Computed values

Al₂C₄Ti₃W₃ (P3m1)
functional: PET-OMat-S (machine-learned potential)
B_0: 187 GPa

graphite (C) (P6₃/mmc), -0.5% equibiaxial strain in (0001)
functional: r2SCAN+rVV10
lattice constant a: 2.445 Å
c: 6.664 Å
theoretical density: 2.312 g/cm³
mean nearest-neighbor separation: 1.412 Å
shortest center-to-vertex distance in the C coordination polyhedron: 1.412 Å
largest C–ligand distance in the first coordination shell: 1.412 Å
measured: unstrained C (graphite, P63/mmc): a = 2.46, c = 6.69 Å (293 K); unstrained C (lonsdaleite (hexagonal diamond), P63/mmc): density 3.51 g/cm³ (calculated density)